{"compound": "BaLa2Fe", "space_group": "R3m", "method": "WC", "computed energy band gap [eV]": 0.00}
{"compound": "bismuth antimonate (BiSbO4)", "space_group": "I4_1/a", "method": "HSE06", "computed energy band gap [eV]": 3.72}
{"compound": "Ti2AgAu", "space_group": "P2/m", "system": "superlattice with 2/2 periodicity", "method": "HISS", "computed energy band gap [eV]": 0.00}
{"compound": "CoRu2Sb", "space_group": "P4/mmm", "method": "HSE06", "remark": "not the ground state", "computed energy band gap [eV]": 0.00}
{"compound": "rock-salt VC", "space_group": "Fm-3m", "expt.": "band gap 0 eV (NaCl type, a metal, no gap)", "method": "HISS", "computed energy band gap [eV]": 0.00}
{"compound": "GeIBr", "space_group": "P3m1", "system": "superlattice with 1/1 periodicity", "method": "HSE06", "computed energy band gap [eV]": 2.82}
{"compound": "Nb2Al3Pt3", "space_group": "Pmmn", "system": "superlattice with 2/2 periodicity", "method": "HSE06", "computed energy band gap [eV]": 0.00}
{"compound": "L12 TiZn3", "method": "HSE06", "computed energy band gap [eV]": 0.00}
{"compound": "BaNi3", "space_group": "R-3m", "method": "r2SCAN", "computed energy band gap [eV]": 0.00}
{"compound": "cesium tetrachloroaurate (CsAuCl4)", "space_group": "C2/c", "method": "HSE06", "computed energy band gap [eV]": 3.41}
{"compound": "Nb3TaTiMo2", "space_group": "R-3m", "system": "superlattice with 2/2 periodicity", "method": "HSE06", "computed energy band gap [eV]": 0.00}
{"compound": "ordered Ba0.5Sr0.5O", "space_group": "P-6m2", "system": "superlattice with 3/3 periodicity", "method": "r²SCAN+SOC", "computed energy band gap [eV]": 3.02}
{"compound": "cubic perovskite potassium niobate", "method": "HSE06", "computed energy band gap [eV]": 2.84}
{"compound": "LaNi2Pb", "space_group": "Pmma", "method": "WC", "computed energy band gap [eV]": 0.00}
{"compound": "Sn2Bi2Te3Se3", "space_group": "Pm", "system": "superlattice with 1/1 periodicity", "method": "r²SCAN+rVV10", "computed energy band gap [eV]": 0.00}
{"compound": "BaCaMg4Sb4", "space_group": "Cmmm", "system": "superlattice with 1/1 periodicity", "method": "HSE06", "computed energy band gap [eV]": 0.63}
{"compound": "Ta2Te2Se3S3", "space_group": "C2", "system": "superlattice with 2/2 periodicity", "method": "HSE06", "computed energy band gap [eV]": 0.00}
{"compound": "Ba2CuAs", "space_group": "Fm-3m", "method": "HSE06", "computed energy band gap [eV]": 0.66}
{"compound": "NdCd", "space_group": "Pm-3m", "method": "LDA+U", "computed energy band gap [eV]": 0.00}
{"compound": "PbSnSe2", "space_group": "R3m", "method": "MN15", "computed energy band gap [eV]": 1.84}
{"compound": "Hg3S2Se", "space_group": "Cc", "method": "r2SCAN", "computed energy band gap [eV]": 0.00}
{"compound": "MgLaCu2", "space_group": "P6_3/mmc", "method": "HSE06", "computed energy band gap [eV]": 0.00}
{"compound": "Hf2Ti2In2AlGa", "space_group": "Pmm2", "system": "superlattice with 2/2 periodicity", "method": "HSE12s+SOC", "computed energy band gap [eV]": 0.00}
{"compound": "Cu2InAlS2TeSe", "space_group": "P1", "system": "superlattice with 3/3 periodicity", "method": "HSE06", "computed energy band gap [eV]": 1.67}
{"compound": "ordered Ta0.5Nb0.5S2", "space_group": "R3m", "system": "superlattice with 2/2 periodicity", "method": "HSE06+D3(BJ)", "computed energy band gap [eV]": 0.00}
{"compound": "Hg2SnGeP4", "space_group": "I-4", "method": "HSE06", "computed energy band gap [eV]": 0.62}
{"compound": "HgSnSe", "space_group": "Cmme", "method": "LDA", "computed energy band gap [eV]": 0.00}
{"compound": "NiPtCu6", "space_group": "P4/nmm", "system": "superlattice with 2/2 periodicity", "method": "r2SCAN", "computed energy band gap [eV]": 0.00}
{"compound": "YLu", "space_group": "P-6m2", "system": "1 + 1 superlattice", "method": "r²SCAN-L", "computed energy band gap [eV]": 0.00}
{"compound": "Ta2RhCu5", "space_group": "Amm2", "method": "r2SCAN", "computed energy band gap [eV]": 0.00}
{"compound": "Zr2Pd4ZnGa", "space_group": "P-6m2", "system": "superlattice with 2/2 periodicity", "method": "PBEsol", "computed energy band gap [eV]": 0.00}
{"compound": "BaSrZn4Bi4", "space_group": "P4/mmm", "system": "superlattice with 1/1 periodicity", "method": "HSE06", "computed energy band gap [eV]": 0.00}